Computed values

[r2SCAN+U+rVV10 shifted to the HSE06 gap] TlAgCrCl6 (space group No. 5): calculated onset above band gap = 0.04 eV, onset of direct absorption at 10 per μm = 1.14 eV, direct absorption at 589 nm = 12 per μm, efficiency of an ideal solar cell 0.5 μm thick by direct absorption = 29.9 %
[r2SCAN shifted to the HSE06 gap] Cs2CuF6 (space group No. 139): calculated onset above band gap = 0.09 eV, onset of direct absorption at 10 per μm = 3.56 eV, direct absorption at 589 nm = 1.6 per μm, efficiency of an ideal solar cell 0.5 μm thick by direct absorption = 8.1 %